DFT results

Compound, Space group, Method, Lowest optical phonon at the zone centre (negative if imaginary) [cm⁻¹]
Sn4SSe2Te, P4mm, PET-MAD-S 1.6 (machine-learned potential), -105.8
trigonal ordered Nb0.5Ta0.5S1.5Te0.5, P3m1, rVV10, 19.85